At the DFT (r2SCAN) level, a complex of a C antisite on the Si site and P substituting for Si in 4H-SiC (4H polytype, charge -1, C1 symmetry, atom: the defect's C, with 3 C as neighbours) (remark: further local modes may be missing) shows an on-site IFC along the stiffest principal axis (rest of the lattice fixed) of 25.3 eV/Å², an intermediate principal value of the onsite force-constant tensor Φii (all other atoms clamped) of 24.2 eV/Å² and a self-force constant along the softest principal axis with the rest of the lattice frozen of 9.95 eV/Å².

According to PBE0-D3(BJ)//ωB97X-D3(BJ), the product complex of the gas-phase protolysis RhCp(CO)2 + PH3 → Rh(PH2)(CO)2 + CpH (singlet state) (remark: not checked against measurements) has an enthalpy minus the summed enthalpies of the isolated reactants, all at 298 K of 32.9 kJ mol⁻¹.

According to harmonic transition-state theory on rev-vdW-DF2, MoO₂Cl₂* → MoOCl₂* + O* on Mo(110) precovered with 3.6 C₂H₅/nm² (cell cross-section 1.12 nm^2) (remark: this method missed its lab check on clean surfaces' barriers; the layer rearranges into a higher form than its reference, and a lower one may exist; it may split as it lands; may be too fast, as any rise to the separated fragments isn't counted) has a log10 k_fwd (s⁻¹) at 200 °C of 11.6, a log10 k_fwd (s⁻¹) at 300 °C of 11.7 and a log10 k_fwd (s⁻¹) at 400 °C of 11.9.

At the LAK on r²SCAN geometries level, an O atom (bonded to 2 Ga and 1 Zn; to 2 Ga without the defect; 3.38 Å from the defect) at an O vacancy (charge +2; the missing O was bonded to 2 Ga and 1 Zn; nearest metals Ga at 2.0 Å, Ga at 2.4 Å, Zn at 2.9 Å, Ga at 3.0 Å and Zn at 3.7 Å) in amorphous Ga-Zn oxide (Ga:Zn = 2:1) (remark: such values missed their lab check; a learned potential made the glass; includes a lasting rearrangement of the glass) shows a C_Q(¹⁷O) of 3.89 MHz.

According to DFT (PBEsol), the band of the Al-O stretch of OH bonded to two Al and Hf (mixed with the Al-O stretch of OH bonded to two Al; one mode per cell) at the reacting site after the step O-H* + O-Hf(OH)3* → (O)2Hf(OH)2* + H2O (earlier: HfCl4 binds at O-H and loses Cl as HCl, then H2O replaces the grafted group's Cl with OH, releasing HCl (three times)) on hydroxyl-covered (0001) face of alpha-Al₂O₃ with 15.3 bridged OH groups/nm² (supercell cross-section 1.4 nm²) (remark: such values missed their lab check in r2SCAN+rVV10; the product may have lower forms; less sure, as it couples to atoms that were held) has a harmonic normal-mode frequency of 642 cm⁻¹.

At the DFT (r2SCAN) level, a free-standing 1.92 nm diameter [111] nanowire of NiAl in Pm-3m (122 atoms per repeat, as Al61Ni61, 300 K, current along the wire, by projection on atomic spheres) shows a fraction of the ballistic conductance carried by undercoordinated atoms of 43.0 %.

At the r²SCAN-D4/SMD//B3LYP-D4 level, the aqueous Si etch reaction in which HF aided by acetic acid cleaves the Si-Si bond of the model cluster SiH(SiH₃)₂-SiH₃ (3 additional explicit water molecules, 1 M preassociated etchant, associative pathway) (remark: this method missed its lab check) shows a Gibbs free energy of the reactant complex relative to the separated reactants at 25 °C of 25.1 kJ mol⁻¹.

According to r²SCAN ΔSCF on r²SCAN+rVV10 geometries, an F atom (bonded to S; one of 2 alike) of intact adsorbed SF4 on pristine Ru(0001) (adsorbed at a surface density of 0.99 × 10¹⁴ per cm²) (remark: not checked against measurements; at best metastable, as a reacted form is lower) has an EB(F 1s) plus adsorbate-free surface work function, minus EB of F bonded to S in gaseous SF₄ (F–S 1.56 Å) of -5.57 eV, an initial-state part of the F 1s shift (relative to F bonded to S in gaseous SF4, F-S 1.56 Å, after adding the adsorbate-free surface's work function) of -2.00 eV and a final-state (screening) part of the F 1s shift (relative to F bonded to S in gaseous SF4, F-S 1.56 Å, after adding the adsorbate-free surface's work function) of -3.57 eV.

At the PBEsol ΔSCF on r²SCAN+rVV10 geometries level, a C atom (bonded to H and 2 C, and to Pt of the surface; one of 5 alike) of intact adsorbed aniline on pristine Pt(111) (adsorbed at a surface density of 0.94 × 10¹⁴ per cm²) (remark: not checked against measurements) shows a core-level C 1s binding-energy shift (relative to C bonded to H and 2 C in gaseous aniline, a mean over 5 such atoms, after adding the adsorbate-free surface's work function) of 0.38 eV.

At the r²SCAN ΔSCF on r²SCAN+rVV10 geometries level, a surface Ti atom (bonded to 9 Ti, and to N of the adsorbate; level with the adsorbate-free surface's top heavy atom) beside the adsorbed product of the step N2H4 → NHNH2* + H* (N2H4 dissociates at a bond to H) on bare Ti(0001) (coverage 0.84 per nm²) (remark: its lab check passed, but had no case like this; the product may have lower forms) shows a Ti 2p3/2 BE (vs. EF, one-point calibration to experiment) of 453.77 eV, a binding energy offset of the titanium 2p3/2 photoemission peak from the substrate's own peak of 0.04 eV, a Ti 2p3/2 CLS in the initial-state approximation, relative to the substrate peak of 0.16 eV and a final-state relaxation term in BE(Ti 2p3/2) − BE(substrate Ti 2p3/2) of -0.12 eV.

According to hybrid DFT (HSE06), Mo substituting for Ge in ordered GeSe₀.₂₅S₀.₇₅ in P1̄, No. 2 (ordered-alloy cell, site 2i, S coordination number 3, mean interatomic distance to these S atoms 2.44 Å) has a nearest-neighbor Mo-S distance (charge state +1) of 2.42 angstrom, a Δr(Mo) from the lattice site, q = +1 of 0.77 angstrom, a nearest-neighbor Mo-S distance (charge state 0) of 2.45 angstrom, a Δr(Mo) from the lattice site, q = 0 of 0.84 angstrom, a nearest-neighbor Mo-S distance (charge state -1) of 2.44 angstrom and a Δr(Mo) from the lattice site, q = -1 of 0.90 angstrom.

According to hybrid DFT (HSE06), Al incorporated in place of trivalent C (bonded to three Si) near the interface between SiO₂ and basal-plane 4H-SiC (depth 0.9 Å in the 4H-SiC, SiO₂ on C-face (0001̄), interface 2) (remark: one site in one model) has a spin-only total magnetic moment of the supercell, charge state 0 of 0.00 μ_B, a minimum bond length at the Al atom (Al–O bond), charge state 0 of 2.089 angstrom and an intrinsic atomic orbital (IAO) partial charge of Al in charge state 0 of 0.23 e.

At the LAK on r²SCAN geometries level, an O atom (bonded to 1 In and 3 Zn; 3.09 Å from the defect) at an O vacancy (charge +2; the missing O was bonded to 1 In and 3 Zn; nearest metals Zn at 2.3 Å, In at 2.3 Å, Zn at 2.6 Å, Zn at 2.7 Å and Zn at 2.7 Å) in non-crystalline In-Zn oxide of metal composition In:Zn = 1:3 (remark: such values missed their lab check; a learned potential made the glass) shows a C_Q(¹⁷O) of 1.76 MHz.

According to r²SCAN on r²SCAN+rVV10 geometries, a free-standing (110) film of 6 cation layers cut from tetragonal (P42/nmc) ZrO2 (indexed on a 3.6 × 3.6 × 5.2 Å cell, with 1 × (O replaced by 2 F) on each face per 26 Å² cell) (remark: not checked against measurements; the bare film is only metastable; it may have no barrier to the lower form; only metastable) has a ΔE per O → 2 F exchange vs. the bare slab (HF in, H₂O out, negative if favorable) of -2.645 eV.

At the transition-state theory on r²SCAN+rVV10 level, an individual Zr atom on an uncovered TaC(100) substrate (remark: this method missed its lab check on barriers) shows a rate constant k_hop(25 °C) per path, easiest direction of 7e+08 s⁻¹, a rate constant k_hop(100 °C) per path, easiest direction of 3.1e+09 s⁻¹, a rate constant k_hop(250 °C) per path, easiest direction of 1.7e+10 s⁻¹ and a rate constant k_hop(400 °C) per path, easiest direction of 4.3e+10 s⁻¹.

According to DFT (r2SCAN), an In atom (bonded to 5 O; 3.91 Å from the defect) at an O vacancy (charge +2; the missing O was bonded to 4 In; nearest metals In at 2.1 Å, In at 2.2 Å, In at 2.5 Å, In at 2.7 Å and In at 3.0 Å) in amorphous oxide with a metal composition of In:Ga:Zn = 10:1:1 (remark: not checked against measurements; a learned potential made the glass; includes a lasting rearrangement of the glass; without the cell's charged background, about 0.2 eV higher per unit of positive charge; with the core hole its sign may differ) has an In 1s XPS binding energy shift (initial-state approximation) referenced to the mean of all In sites in the defect-free film of 0.11 eV and an initial-state chemical shift of the In 1s XPS binding energy from the same atom's defect-free value of -0.06 eV.

According to optB88-vdW//rev-vdW-DF2, Ni(CH2CHCH2)Cp adsorbed on Ni-terminated δ-Ni2Si(100) (axes b < a < c) precovered with 1.9 CH2CHCH2 per nm² (1.05 nm² cell) (remark: the same calculation in rev-vdW-DF2 missed its lab check on clean surfaces) has a formation energy relative to gaseous Ni(CH2CHCH2)Cp of -1.96 eV.

According to r²SCAN+rVV10, Mg5 cluster on Ta(110) (putative global minimum, unreacted with the surface) (remark: this method missed its lab check) has an average adatom–adatom binding energy per atom of the cluster, isolated-adatom reference (positive = attractive) of -0.04 eV, a formation energy per atom with respect to bulk metal of -0.51 eV, a mean adsorption energy per atom relative to free atoms (positive = exothermic) of 2.32 eV and an E_3 + E_2 − EN (adsorbed clusters, N the total number of atoms) of 0.01 eV.

According to PBEsol ΔSCF on r²SCAN+rVV10 geometries, a C atom (in C4H12NSi; bonded to 2 H, N and C; one of 2 alike) of the adsorbed product of the step SiH2(NEt2)2 → SiH2(NEt2)* + NEt2* on clean TiN(100) (adsorbed at a surface density of 0.86 × 10¹⁴ per cm²) (remark: its lab check passed, but had no case like this; the program warned about the relaxation's electronic state; the product may have lower forms; the hole is probably overscreened in this small cell) has a C 1s BE (vs. EF, one-point calibration to experiment) of 286.93 eV.

According to HISS, interstitial hydrogen near the interface between amorphous HfO₂ and the underlying amorphous Al₂O₃ (distance to interface 1 = 1.1 Å, in a-Al₂O₃, CN(O) = 1 at q = +1, CN(Al) = 1 and CN(Hf) = 1 at q = -1) (remark: one site in one model; its depth differs with its charge; the same calculation in HSE06 missed its lab check) has a defect effective U parameter centered on charge state 0 of -3.56 eV.

At the DFT (PBEsol) level, polar orthorhombic (Pca21) HfO2 with Sn on 6.25% of the cation sites ((001) film at -2% biaxial strain, one quasi-random Hf30Sn2O64 cell, uniform polarization reversal through the tetragonal structure) (remark: the same calculation in r2SCAN+rVV10 missed its lab check; real films switch at far lower fields) shows an intrinsic switching field from the maximum slope of the energy path, forward of 18.3 MV/cm and a theoretical intrinsic coercivity from the steepest slope of the polarization-reversal path, backward of 19.2 MV/cm.

According to transition-state theory on r²SCAN+rVV10, a single Re adatom on Zn(0001) (remark: this method missed its lab check on barriers; functionals disagree on its spin) has a rate constant k_hop(25 °C) per path, easiest direction of 0.014 s⁻¹, a rate constant k_hop(100 °C) per path, easiest direction of 11 s⁻¹, a rate constant k_hop(250 °C) per path, easiest direction of 24000 s⁻¹ and a rate constant k_hop(400 °C) per path, easiest direction of 1.7e+06 s⁻¹.

According to LAK on r²SCAN geometries, an O atom (bonded to 3 In and 1 Zn; 3.17 Å from the defect) at an O vacancy (charge +2; the missing O was bonded to 3 In and 1 Zn; nearest metals Zn at 2.0 Å, In at 2.4 Å, In at 2.5 Å, In at 2.6 Å and In at 3.3 Å) in non-crystalline In-Zn oxide of metal composition In:Zn = 2:1 (remark: such values missed their lab check; a learned potential made the glass; the sign means little, as η is near 1) has a C_Q(¹⁷O) of 1.30 MHz.

At the BEEF-vdW on rescaled rev-vdW-DF2 geometries level, subsurface H interstitial in W(100) (areal hydrogen concentration 1.2 nm⁻², lowest-energy configuration with the atom 2.15–4.3 Å below the surface) (remark: the same calculation in rev-vdW-DF2 missed its lab check on pure metals) shows an energy relative to adsorbed H of 1.80 eV.

At the HSE06 on r²SCAN geometries level, heavily doped InSb (F-43m) with 3.12% substitution of Sb by P ([P] = 4.5×10²⁰ cm⁻³) (periodic dopant array, charge state q = 0, cell fixed to the undoped r2SCAN+rVV10 lattice, no SOC) (remark: not checked against measurements) shows an energy shift of the top of the valence band on doping, with the cores of the host atoms lined up of -0.023 eV, a spectral weight retained by the valence band edge of 98 %, a P character of the VBM of 1.1 %, a conduction-band shift ΔEc relative to the undoped crystal, aligned at the host cores of -0.093 eV, a Bloch spectral weight of the CB edge of 96 % and a proportion of the CBM wavefunction residing on P of 2.1 %.

According to rev-vdW-DF2//r²SCAN+rVV10, the reaction Zn(OCH3)* + F* → ZnF(OCH3)(g) at the added Zn atom (originally bonded to 5 F) on ZnF₂(110) carrying one additional ZnF₂ formula unit (1.65 nm^2 surface supercell) (remark: not checked against measurements) has a desorption energy of the etching product of 2.08 eV.

At the hybrid DFT (HSE06) level, a complex of C substituting for B and a B vacancy defect in h-BN in P6₃/mmc, No. 194 (at the measured lattice, charge -1, spin 1/2, about Cs symmetry, nucleus: N with 3 B at 1.44 to 1.50 Å, 2.47 Å from the atom with the most spin) shows a l = 1 component of the spin population in the atom's PAW sphere of 0.015 electrons.

According to binary-encounter-Bethe (BEB) theory on G0W0 levels//ωB97X-D3(BJ), gaseous Zn(NMe2)2 (name: bis(dimethylamido)zinc) (remark: not checked against measurements) has a total ionization cross section at an incident electron energy of 50 eV of 18.8 Å², a total ionization cross section at an incident electron energy of 70 eV of 20.1 Å², a total ionization cross section at an incident electron energy of 100 eV of 19.9 Å², a total ionization cross section at an incident electron energy of 200 eV of 16.4 Å², a total ionization cross section at an incident electron energy of 500 eV of 10.1 Å² and a total ionization cross section at an incident electron energy of 1000 eV of 6.26 Å².

According to PBEsol + non-self-consistent spin-orbit coupling on rescaled r²SCAN geometries, an unsupported nanowire of diameter 1.49 nm with its axis along [110], made of AuAl₂ in Fm3̄m, No. 225 (41-atom Al₂₇Au₁₄ repeat unit) (remark: partly reconstructed from the ideal cut) has an electronic density of states at the Fermi energy, N(EF) of 0.420 states/(eV atom).

According to ωB97M-V/SMD//B3LYP-D4, the SiH₂(OH)-SiH₃ silicon model cluster with its Si-Si bond oxidized by H₂O₂ + F⁻ in aqueous solution (multi-step oxidation pathway, 3 extra explicit waters, 1 mol L⁻¹ pre-associated etchant) (remark: this method missed its lab check) has a gas-phase electronic term ΔE‡_gas of the Gibbs energy of activation at 25 °C of -43.1 kJ mol⁻¹, a continuum solvation correction ΔΔG_solv to the free-energy barrier at 25 °C of 71.9 kJ mol⁻¹, a ΔZPVE term in ΔG‡ (25 °C) of -9.4 kJ mol⁻¹, a finite-temperature enthalpy correction to the Gibbs free energy barrier (without ZPVE) at 25 °C of 3.4 kJ mol⁻¹ and a −TΔ‡S (25 °C) of 39.2 kJ mol⁻¹.

According to ωB97X-D3(BJ), the gas-phase TS for protolytic formation of Ta(CH₃O)₃I₂ from Ta(CH₃O)₂I₃ and CH₃OH with release of HI (on the S = 0 spin surface) has a length of the breaking Ta–I bond of 3.94 angstrom, a Mayer bond order (MBO) of the Ta–I bond being broken of 0.17, a length of the breaking H–O bond of 1.08 angstrom, a Mayer bond order (MBO) of the H–O bond being broken of 0.60, a d(Ta–O) of the forming bond of 2.09 angstrom and a MBO of the forming Ta–O bond of 0.62.

At the r²SCAN + T-matrix and Boltzmann transport level, Cr on Sn's site in rutile SnO2 in P42/mnm (neutral, 2 unpaired electrons, 1e20 defects/cm³, 300 K, relaxation-time approximation) (remark: this method missed its lab check; leaves out scattering by the defect's spin or reorientation) shows a frequency below which phonons contribute 50% of κL of 2.7 THz and a phonon mean free path ℓ at which the normalised accumulated κ is 50% of 81 nm.